compound; symmetry; case; method; result; experiment
alpha-cristobalite SiO2; P4_32_12; (001) face, film thickness 8.8 Å; PBEsol; surface energy 2.06 J m-2; SiO2 (phase not stated): mean surface energy 0.307 J/m² (silica)
MoAs2; C2/m; (100) face, film thickness 7.9 Å; PBEsol; E_vac − E_F 4.57 eV; -